Computed values

compound & symmetry & system & theory & calculated smallest direct gap [eV] & experiment \\
\hline
Cs5HF4 & I4/m & - & r²SCAN+D3(BJ)-ATM+SOC & 4.071 & - \\
Ag3AsSe4 & Pmn2_1 & (100) slab, 8.0 Å thick layer & LDA & 1.229 & - \\
ordered MoS0.5SeTe0.5 & C2/m & - & HSE06+D3 & 1.740 & - \\
hexagonal diamond silicon & P6_3/mmc & - & GLLB-SC & 1.563 & Si (phase not stated): smallest direct gap 3.4 eV (4.2 K, at the Γ point) \\